{"compound": "Al3AsS6", "space_group": "R3, no. 146", "method": "DFT-r2SCAN", "mass density [g cm⁻³]": 2.37, "decomposition energy ΔE_d (compound minus competing phases) [meV per atom]": 108, "atomization energy per atom [eV per atom]": 4.00}
{"compound": "Mg3B2", "space_group": "P63/mmc", "method": "DFT-r2SCAN", "mass density [g cm⁻³]": 2.16, "decomposition energy ΔE_d (compound minus competing phases) [meV per atom]": 18, "atomization energy per atom [eV per atom]": 3.59, "total density of states (TDOS) at E_F [per eV per atom]": 0.21}
{"compound": "Na2ZnBr4", "space_group": "I-42m, no. 121", "method": "r2SCAN+rVV10", "mass density [g cm⁻³]": 3.07, "decomposition energy ΔE_d (compound minus competing phases) [meV per atom]": 76, "atomization energy per atom [eV per atom]": 2.80}
{"compound": "KNaAu2Te2", "space_group": "Ibam, no. 72", "method": "vdW-DF3-opt2", "mass density [g cm⁻³]": 6.01, "decomposition energy ΔE_d (compound minus competing phases) [meV per atom]": 53}
{"compound": "arsenic trisulfide", "space_group": "P21, no. 4", "method": "r2SCAN+rVV10", "mass density [g cm⁻³]": 3.27, "atomization energy per atom [eV per atom]": 3.23, "lab value": "As2S3 (orpiment, P21/c): density 3.5 g/cm³ (specific gravity of mineral); As2S3 (phase not stated): cohesive energy 3.32 eV per atom (heats of formation)"}
{"compound": "BaGeSiF", "space_group": "P4/nmm", "method": "r2SCAN+rVV10", "mass density [g cm⁻³]": 4.99, "decomposition energy ΔE_d (compound minus competing phases) [meV per atom]": 105, "atomization energy per atom [eV per atom]": 4.72, "total density of states (TDOS) at E_F [per eV per atom]": 0.16}
{"compound": "Ba2Ni3P3H", "space_group": "P4/mmm, no. 123", "method": "DFT-r2SCAN", "mass density [g cm⁻³]": 5.46, "decomposition energy ΔE_d (compound minus competing phases) [meV per atom]": 32, "atomization energy per atom [eV per atom]": 4.22, "total density of states (TDOS) at E_F [per eV per atom]": 0.56}
{"compound": "AlI3", "space_group": "Pnma", "method": "r2SCAN+rVV10", "mass density [g cm⁻³]": 4.14, "decomposition energy ΔE_d (compound minus competing phases) [meV per atom]": 20, "atomization energy per atom [eV per atom]": 2.74, "lab value": "AlI3 (P21/c): density 3.98 g/cm³ (288 to 298 K), cohesive energy 209 kcal/mol (298 K)"}